First-principles data

Compound	System	Theory	Remark	Length of the Br–Si bond [Å]	H···A distance as acceptor A in O–H···A [Å]	Height above the topmost non-hydrogen atom of the adsorbate-free surface [Å]
amorphous HfO$_{2}$ with 6.7 OH groups/nm²	Br atom (bonded to Si; accepting an H bond from O; one of 3 alike) of intact adsorbed SiBr4, coverage 0.84 per nm²	r²SCAN+rVV10	one small patch, and a learned potential made the glass; at best metastable, as a reacted form is lower	2.42	2.41	0.4